We ran HSE06 (partly with r2SCAN force constants) + T-matrix and Boltzmann transport on interstitial Co in diamond-cubic Ge in Fd-3m (charge +1, 2 unpaired electrons, no free-carrier scattering, 1e20 defects/cm³) (remark: the same calculation in r2SCAN missed its lab check on dopants that give free carriers; leaves out scattering by the defect's spin or reorientation) and found that its mean phonon-defect scattering rate (0.5 THz) is 0.0087 ns⁻¹, its mean phonon-defect scattering rate (1 THz) is 0.19 ns⁻¹, its mean phonon-defect scattering rate (1.5 THz) is 1.6 ns⁻¹, its mean phonon-defect scattering rate (2 THz) is 12 ns⁻¹, its mean phonon-defect scattering rate (3 THz) is 18 ns⁻¹ and its mean phonon-defect scattering rate (4 THz) is 52 ns⁻¹.